Calculated properties

monoclinic CdPb$_{2}$S$_{4}$Sn (C2/m, monoclinic), lattice fixed to that of MgPb$_{2}$SnS$_{4}$ | LC-ωPBE (remark: doubtful: the step to a band edge, which was taken from another method's bands, may not hold here) | calculated direct gap E$_{g}$,dir: 4.572 eV
triclinic C$_{14}$H$_{14}$N$_{4}$S$_{4}$ (P-1, triclinic) | HSE06+D3(BJ) | calculated direct gap E$_{g}$,dir: 0.678 eV
chalcopyrite zinc silicon diarsenide | HSEsol | calculated direct gap E$_{g}$,dir: 1.728 eV; vs measured: smallest direct gap 2.13 eV (300 K, A transition, electroreflectance)
rhombohedral ordered Hf$_{0.75}$Zr$_{0.25}$S$_{2}$ (R-3m, rhombohedral), under uniaxial strain of +3.6% in the [1-100] direction | SCAN0 | calculated direct gap E$_{g}$,dir: 2.739 eV